{"compound": "wurtzite Zn0.67Mg0.33O with La on 4.17% of the cation sites and compensating vacancies on 2.08% of the cation sites", "system": "stress-free, one quasi-random Zn29Mg16La2O48 cell, single domain", "method": "r2SCAN+rVV10", "remark": "not checked against measurements", "piezoelectric tensor component e33 [C/m2]": 1.64, "piezoelectric tensor component e31 [C/m2]": -0.41, "piezoelectric tensor component e15 [C/m2]": -0.42, "effective thin-film piezoelectric coefficient e31,f [C/m2]": -1.33}
{"compound": "solution equilibrium [Ce(H2O)8]^3+ + C6H5O3^- <=> [Ce(C6H5O3)(H2O)6]^2+ + 2 H2O with water as the solvent", "system": "ligand, in any protonation state: maltolate", "method": "ωB97M-V/SMD//B3LYP-D4 with 12 explicit outer waters", "remark": "this method missed its lab check; the method's mean absolute error on like measurements is 2.5 log units", "base-10 logarithm of the binding constant K at 25 °C": 9.4, "standard Gibbs free energy of reaction at 25 °C [kJ/mol]": -53.5}
{"compound": "boron ingress at the Si/Ti-terminated (0001) face of Ti5Si3", "system": "B at 2.1 at./nm², from its strongest binding site on the surface to its strongest within 2.15 Å below it", "method": "RPBE on rescaled rev-vdW-DF2 geometries", "remark": "not checked against measurements", "overall classical barrier height (ZPE excluded) [eV]": 0.22}
{"compound": "4H-SiC", "system": "Mg–Sc defect pair (Mg_Si–Sc_Si), 4H polytype, q = +1, S = 2, h and k sites of the Si sublattice, near-Cs symmetry", "method": "PBEsol on HSE06 geometries", "remark": "the ground state is unsure; not a gapped ground state in this method", "total carbon spin population [electrons]": 3.47, "total magnesium spin population [electrons]": 0.13, "total scandium spin population [electrons]": 0.14, "total silicon spin population [electrons]": 0.27}
{"compound": "the reaction Al(N(CH3)2)(acac)* → Al(N(CH3)2)* + acac* on Al-terminated NiAl(100)", "system": "acac: acetylacetonate", "method": "RPBE//rev-vdW-DF2", "energy barrier for the surface reaction from the adsorbed initial state [eV]": 0.68}
{"compound": "dissociation of adsorbed AlH(CH3)2 into adsorbed Al(CH3)2 and H on N(CH3)2-precovered Al/Sc-terminated Al3Sc(111) (4.3 N(CH3)2/nm²)", "system": "1.16 nm² surface supercell", "method": "harmonic transition-state theory on r2SCAN+rVV10//rev-vdW-DF2", "remark": "the same calculation in rev-vdW-DF2 missed its lab check on clean surfaces' barriers", "log10 k_fwd (s⁻¹) at 200 °C": 11.7, "log10 k_fwd (s⁻¹) at 300 °C": 11.9, "log10 k_fwd (s⁻¹) at 400 °C": 12.0, "log10 of the reverse rate constant in s⁻¹ at 300 °C, per site at unit coverages": 9.9}
{"compound": "amorphous Al2O3 with one added Ag atom", "system": "q = +1, cell-to-cell mean", "method": "PBEsol on r2SCAN geometries", "remark": "not checked against measurements; a learned potential made the glass; a lower path may be missing; the glass settles at the lowest site, which raises the barrier", "barrier to diffuse 10 Å from its lowest-energy site [eV]": 2.24}
{"compound": "amorphous gallium-zinc oxide (1:2 Ga:Zn)", "system": "O atom (bonded to 4 Zn; 2.77 Å from the defect) at an O vacancy holding one H (charge -1; as H on metal; the missing O was bonded to 1 Ga and 3 Zn; nearest metals Ga at 1.7 Å, Zn at 1.9 Å, Zn at 2.1 Å, Zn at 2.3 Å and Ga at 3.5 Å)", "method": "DFT-r2SCAN", "remark": "such values missed their lab check; a learned potential made the glass; metals trap two of the electrons, and in HSE06 such forms are almost never as stable as charge +1; the sign means little, as η is near 1", "oxygen-17 quadrupolar coupling C_Q [MHz]": 2.84, "quadrupolar asymmetry": 0.93}